DFT results

crystal & space group & functional & result \\
\hline
RbCr2SnO8 & C2/m & r²SCAN+U & Cr–O nearest-neighbor distance 1.60 Å; Sn–O nearest-neighbor distance 2.04 Å; Rb–O nearest-neighbor distance 2.95 Å \\
PtAu$_{3}$Bi$_{6}$ & P2$_{1}$/c, No. 14 & r²SCAN+rVV10 & Pt–Bi nearest-neighbor distance 2.76 Å; Au–Bi nearest-neighbor distance 2.85 Å \\
CaPuBr6 & R-3 & r²SCAN+rVV10 & Pu–Br nearest-neighbor distance 2.76 Å; Ca–Br nearest-neighbor distance 2.89 Å \\
MnPt$_{4}$Zn$_{5}$ & Pmma, No. 51 & DFT-r2SCAN & Pt–Zn nearest-neighbor distance 2.60 Å; Mn–Zn nearest-neighbor distance 2.67 Å \\
LaPd$_{2}$In$_{4}$ & Pnma, No. 62 & DFT-r2SCAN & Pd–In nearest-neighbor distance 2.73 Å; La–In nearest-neighbor distance 3.27 Å \\
IrSi$_{2}$ & Fm$\bar{3}$m, No. 225 & DFT-r2SCAN & Ir–Si nearest-neighbor distance 2.46 Å \\
HfCo4Ru & F-43m & DFT-r2SCAN & closest Co–Co contact distance 2.37 Å; Hf–Co nearest-neighbor distance 2.79 Å; Co–Ru nearest-neighbor distance 2.80 Å \\
NbV$_{2}$Ru$_{3}$ & Pmma, No. 51 & DFT-r2SCAN & closest V–V contact distance 2.51 Å; Nb–Ru nearest-neighbor distance 2.60 Å \\
Pd$_{4}$AlSi & Pnma, No. 62 & DFT-r2SCAN & Pd–Si nearest-neighbor distance 2.32 Å; Pd–Al nearest-neighbor distance 2.50 Å \\
Ca5Au2Sn & I4/mcm & DFT-r2SCAN & closest Au–Au contact distance 2.80 Å; Ca–Au nearest-neighbor distance 3.07 Å; Ca–Sn nearest-neighbor distance 3.36 Å \\
Sc$_{4}$PtGa$_{12}$ & Im$\bar{3}$m, No. 229 & DFT-r2SCAN & Pt–Ga nearest-neighbor distance 2.48 Å; closest Ga–Ga contact distance 2.68 Å; Sc–Ga nearest-neighbor distance 2.95 Å \\
ordered Na$_{0.5}$Li$_{0.5}$Cl & P4/mmm, No. 123 & DFT-r2SCAN & Li–Cl nearest-neighbor distance 2.70 Å; Na–Cl nearest-neighbor distance 2.70 Å \\
MoPd$_{6}$Pt & Amm2, No. 38 & DFT-r2SCAN & Mo–Pt nearest-neighbor distance 2.71 Å; Pd–Pt nearest-neighbor distance 2.72 Å; closest Pd–Pd contact distance 2.73 Å \\
Ni$_{3}$RuPt$_{12}$ & P4/mmm, No. 123 & DFT-r2SCAN & Ni–Pt nearest-neighbor distance 2.72 Å; closest Pt–Pt contact distance 2.72 Å; Ru–Pt nearest-neighbor distance 2.74 Å \\
Nb$_{3}$Ni$_{3}$Rh$_{2}$ & Pmmm, No. 47 & DFT-r2SCAN & Ni–Rh nearest-neighbor distance 2.63 Å; Nb–Ni nearest-neighbor distance 2.64 Å \\
Ag$_{2}$PuBr$_{8}$ & C2/m, No. 12 & r²SCAN+rVV10 & closest Br–Br contact distance 2.36 Å; Ag–Br nearest-neighbor distance 2.61 Å; Pu–Br nearest-neighbor distance 2.76 Å \\